DFT results

According to DFT-LDA, Cu2Cd3Sn3O8 (C2) (remark: doubtful: it includes the strain energy of another functional's geometry) has a formation energy from the elements of -1.1 eV atom⁻¹. According to DFT (PBEsol), KLaHfTiO6 (F-43m) has a formation energy from the elements of -3.2 eV atom⁻¹. According to r2SCAN+D3(BJ), SnMgO2 (P4mm) has a formation energy from the elements of -2.0 eV atom⁻¹. According to rev-vdW-DF2, AlB3N3As (Imm2) has a formation energy from the elements of -0.7 eV atom⁻¹.